First-principles data

BaH₂I in Amm2 | r2SCAN+rVV10 shifted to the HSE06 gap | refractive index at 589 nm (along a): 1.99 | refractive index at 589 nm (along b): 2.00 | refractive index at 589 nm (along c): 1.93